Computed values

We ran r2SCAN on SrMnNb2N4 (Cmcm) and found that its worst-axis resistivity scaling figure of merit ρ0 × λ is 491 ×10⁻¹⁶ Ω m².

When monoclinic MnH₂Cl₆ (No. 15) is calculated with r²SCAN+U+rVV10, the μ0M is 0.18 T.